At the transition-state theory on HSE06-D3(BJ)//r²SCAN+rVV10 level, the reaction O-H* + Ru(dmpd)2 → O-Ru(dmpd)* + Hdmpd (Ru(dmpd)2 = bis(2,4-dimethylpentadienyl)ruthenium) at a full inhibitor layer of acetic acid (bound by AcOH + OH* → C2H3O2* + H2O; 3.4 per nm²) on amorphous SiO2 with 4.1 OH per nm² (1.45 nm² cell, gas at 10 Pa) (remark: not checked against measurements; from a constrained structure, not a true saddle; one patch of a glass that a learned potential made; the slab has a lower form; with estimated vibrations) shows a log10 of net reaction events per site per second at 150 °C, disregarding competing reactions of -14.5, a log10 of net reaction events per site per second at 250 °C, disregarding competing reactions of -12.0 and a log10 of net reaction events per site per second at 350 °C, disregarding competing reactions of -10.3.
At the rev-vdW-DF2//r²SCAN+rVV10 level, the reaction C6H13S* → C6H12 + S* + H* at a full inhibitor layer of hexanethiol (bound by HexSH + OH* → C6H13S* + H2O; 4.2 per nm²) on amorphous HfO2 with 6.7 OH per nm² (1.19 nm² cell) (remark: r2SCAN+rVV10 missed its lab check on layers' densities and losses; one patch of a glass that a learned potential made) shows an activation barrier of 2.11 eV, an energy of reaction to the adsorbed products of 1.04 eV, a reaction energy with products at infinite separation of 1.90 eV and a byproduct desorption energy, E_des of 0.86 eV.
At the LAK on r²SCAN geometries level, an O atom (bonded to 1 In and 2 Zn; 3.08 Å from the defect) at an O vacancy holding one H (charge -1; as H on metal; the missing O was bonded to 1 In, 2 Ga and 1 Zn; nearest metals Ga at 1.8 Å, In at 2.5 Å, Ga at 2.5 Å, Zn at 2.7 Å and Zn at 2.9 Å) in underdense amorphous InGaZnO4 of density 5.53 g/cm³ (remark: such values missed their lab check; a learned potential made the glass; it may ionize in a larger cell; metals trap two of the electrons, and in HSE06 such forms are almost never as stable as charge +1; includes a lasting rearrangement of the glass) shows a C_Q (e²qQ/h) of ¹⁷O of 5.00 MHz.
According to RPBE ΔSCF on r²SCAN+rVV10 geometries, a Br atom (in Br2Si; bonded to Si) of reacted SiBr4 (split into Br2Si (on O and Ru) and 2 × Br (on Ru)) on Ru(0001) with a quarter monolayer of atomic oxygen adsorbed at hcp hollows in a (2×2) arrangement (θ = 0.99 nm⁻²) (remark: its lab check passed, but had no case like this; other products may be lower) has a Br 3d5/2 BE (vs. E_F, one-point calibration to experiment) of 68.84 eV.